r2SCAN meta-GGA predicts that MoPdPt14 (#123) has a Re(ε) at 633 nm of -25 and an ε2 at 633 nm of 26. r2SCAN meta-GGA predicts that NiAuAs4 (#14) has a small-sphere absorption in water over the 400–700 nm range of 8.9 μm²/μm³ and a small-sphere absorption in water over the 700–1350 nm range of 3.4 μm²/μm³. r2SCAN meta-GGA predicts that Sr3Cu2O4Cl2 (#139) has a closest Cu–O contact distance of 1.97 Å, a closest Sr–O contact distance of 2.58 Å and a closest Cu–Cl contact distance of 2.90 Å. r2SCAN meta-GGA gives Hf4RuCu (#123) an average Bader volume of Hf of 17.6 Å³, an average Bader volume of Ru of 21.9 Å³ and an average Bader volume of Cu of 18.9 Å³.